DFT-PBE gives TaRuCo2 (P4/mmm) a volume per atom of 13.0 Å3/atom.
DFT-PBEsol gives PtReS$_2$Te$_2$ (Imm2) (biaxially strained by -1% in the (100) plane) a volume per atom of 22.7 Å3/atom.